First-principles data

cubic Laves phase Ir2Y was studied in optB86b-vdW, where its electronic DOS in a window of about ±0.2 eV centered on the Fermi energy equals 0.608 states/eV per atom.